Formula; Space group; Case; Theory; Remark; Result
orthorhombic Ti3Sn; -; -; DFT-LDA; -; density of states within about 0.2 eV of the Fermi level 0.919 states/eV per atom
Mg3Y3PtCu2; #189; -; r²SCAN; -; density of states within about 0.2 eV of the Fermi level 0.948 states/eV per atom
SrCd3Ga2; #191; constrained to the SrAg3Ga2 lattice; AM05; -; density of states within about 0.2 eV of the Fermi level 0.283 states/eV per atom
WGaP; #5; +4.5% (001) biaxial strain; LDA (VWN); -; density of states within about 0.2 eV of the Fermi level 0.337 states/eV per atom
AuCuTe; #63; -; DFT-LDA; -; density of states within about 0.2 eV of the Fermi level 0.158 states/eV per atom
FeSn4; #124; +1.5% (001) biaxial strain; WC; -; density of states within about 0.2 eV of the Fermi level 0.458 states/eV per atom
bcc molybdenum; -; -2.25% (111) biaxial strain; r²SCAN; -; "density of states within about 0.2 eV of the Fermi level 0.564 states/eV per atom; mean Fermi velocity 8.550 10⁵ m/s; energy relative to the unstrained cell 21.94 meV/atom; mean in-plane stress, positive in tension -9.437 GPa"
CoZn; #59; -; HSE; doubtful: it relaxed to a cell whose proportions differ from the given one's by over 8%; "density of states within about 0.2 eV of the Fermi level 0.326 states/eV per atom; spin polarisation near the Fermi level -35.22 %; largest spin moment on one atom 1.814 μB"
CaFeC; #129; -; r²SCAN; -; density of states within about 0.2 eV of the Fermi level 0.550 states/eV per atom
W4CuAgGa2; #6; -1.5% (001) biaxial strain; HSEsol; -; "density of states within about 0.2 eV of the Fermi level 0.351 states/eV per atom; energy relative to the unstrained cell 8.144 meV/atom; mean in-plane stress, positive in tension -5.861 GPa"
MgLa2CrO6; #148; -1.6% (0001) biaxial strain; WC; -; "density of states within about 0.2 eV of the Fermi level 0.519 states/eV per atom; spin polarisation near the Fermi level 100 %; largest spin moment on one atom 1.718 μB"
Ba2Ni2Pd2Sb3; I-4m2; -; HSE; -; density of states within about 0.2 eV of the Fermi level 0.412 states/eV per atom
Cu3BiTe4; #215; -; WC; -; density of states within about 0.2 eV of the Fermi level 0.618 states/eV per atom
Ti2CuAl; #11; -; GGA-PBEsol; -; density of states within about 0.2 eV of the Fermi level 0.744 states/eV per atom
CaIrAl4Si2; #123; sheared by +1.2% between the [100] and [001] axes; GGA-PBEsol; -; "density of states within about 0.2 eV of the Fermi level 0.201 states/eV per atom; energy relative to the unstrained cell 0.469 meV/atom; shear stress 0.697 GPa"
VCu2; #71; -; PBEsol+SOC; -; density of states within about 0.2 eV of the Fermi level 0.698 states/eV per atom
VNbMoRu3; P4mm; -; DFT-LDA; -; density of states within about 0.2 eV of the Fermi level 1.020 states/eV per atom
Ca3Ag2Sn; #123; -; rMS-RPBEl; -; density of states within about 0.2 eV of the Fermi level 0.520 states/eV per atom
Ag7In; #225; -; LAK; -; density of states within about 0.2 eV of the Fermi level 0.187 states/eV per atom
Cd3SnSe3Te; #38; -; r²SCAN+rVV10; -; density of states within about 0.2 eV of the Fermi level 0.138 states/eV per atom
BaRh3Cd2; P6/mmm; -; GGA-PBEsol; -; "density of states within about 0.2 eV of the Fermi level 1.226 states/eV per atom; shear modulus (Hill average) 47.19 GPa; Young's modulus (Hill average) 123.9 GPa; elastic constant C11 154.0 GPa; elastic constant C12 80.29 GPa; elastic constant C13 75.87 GPa"
TiRu2Si; Fm-3m; +1% uniaxial strain along [110]; optB88-vdW; -; "density of states within about 0.2 eV of the Fermi level 0.026 states/eV per atom; energy relative to the unstrained cell 1.275 meV/atom; uniaxial stress, positive in tension 2.941 GPa"
LuGa2Al2; #139; -; r²SCAN; -; density of states within about 0.2 eV of the Fermi level 0.376 states/eV per atom
NbTa2W5; #6; -; r²SCAN; -; density of states within about 0.2 eV of the Fermi level 0.493 states/eV per atom
Y2WMoGe2C; #8; -; GGA-PBEsol; -; density of states within about 0.2 eV of the Fermi level 0.270 states/eV per atom
Ru9Al; #187; constrained to the Ru9Co lattice; GGA-PBEsol; -; density of states within about 0.2 eV of the Fermi level 0.748 states/eV per atom
Au4Ga3Bi3; #156; constrained to the Au4Ga3Sb3 lattice; GGA-PBEsol; -; "density of states within about 0.2 eV of the Fermi level 0.359 states/eV per atom; shear modulus (Hill average) 14.31 GPa; Young's modulus (Hill average) 41.16 GPa; elastic constant C11 132.6 GPa; elastic constant C12 104.4 GPa; elastic constant C13 95.14 GPa"
Ta2Cr; #139; +1% axial strain along [110] at fixed cross-section; GGA-PBEsol; -; "density of states within about 0.2 eV of the Fermi level 1.148 states/eV per atom; mean Fermi velocity 3.893 10⁵ m/s; energy relative to the unstrained cell 1.268 meV/atom; uniaxial stress, positive in tension 2.740 GPa"
NiRu6Al; #123; constrained to the NiCu6Al lattice; DFT-LDA; -; density of states within about 0.2 eV of the Fermi level 1.094 states/eV per atom
NbPt2Se4Te2; #8; -0.5% [010] uniaxial strain; rev-vdW-DF2; -; "density of states within about 0.2 eV of the Fermi level 0.473 states/eV per atom; energy relative to the unstrained cell 0.142 meV/atom; uniaxial stress, positive in tension -0.433 GPa"
Sc5Pt4Sn; #123; +2.4% axial strain along [100] at fixed cross-section; vdW-DF-cx; -; density of states within about 0.2 eV of the Fermi level 0.649 states/eV per atom
La3B2C2N2; #12; -; GGA-PBEsol; -; density of states within about 0.2 eV of the Fermi level 0.223 states/eV per atom